Ru2SiO6 in R-3; r²SCAN; highest magnetic moment on any atom 1.18 μB; net magnetization 0.00 T; energy of the lowest non-ferromagnetic order relative to the ferromagnetic state -5 meV per magnetic atom